Computed values

[r²SCAN] Ca2Bi2O2S3 [C2/m], (20-1) surface, ending in S over Bi: surface energy = 0.27 J/m^2
[r²SCAN+rVV10] (10-10) wurtzite mercuric selenide surface, top layer HgSe, then HgSe: surface energy = 0.27 J/m^2
[r²SCAN+rVV10] (010) germanium difluoride surface [P212121], top layer half a plane of Ge, then F, F, F, F, 2 Ge and F: surface energy = 0.24 J/m^2
[r²SCAN] (101) ScLaSi surface [I4/mmm], top layer half a plane of Sc, then La: surface energy = 1.28 J/m^2
[r²SCAN] (010) scandium(III) selenide surface [Fddd], top layer Sc2Se3, then Sc2Se3: surface energy = 0.48 J/m^2
[r²SCAN] (100) tellurium trioxide surface [Pnna], top layer 2 O, then O: surface energy = 1.09 J/m^2
[r²SCAN+rVV10] (01-12) CuSbS3 surface [R-3], top layer S, then Sb: surface energy = 0.41 J/m^2
[r²SCAN+U] (010) Co2K3F7 surface [C2], top layer Co2K3F7, then Co2K3F7: surface energy = 0.48 J/m^2